r²SCAN predicts that Nb₂O₂F₃ (#15) has a vibrational free energy at 50 K of 60 meV atom⁻¹, a vibrational free energy at 100 K of 59 meV atom⁻¹, a vibrational free energy at 200 K of 50 meV atom⁻¹, a vibrational free energy at 298 K of 33 meV atom⁻¹, a vibrational free energy at 600 K of -57 meV atom⁻¹ and a vibrational free energy at 1000 K of -231 meV atom⁻¹.